Simulation summary

compound  symmetry  theory  remark  magnetic moment [μB/atom]
MoAu5  Cmmm  GGA-PBEsol  not the ground state  0.30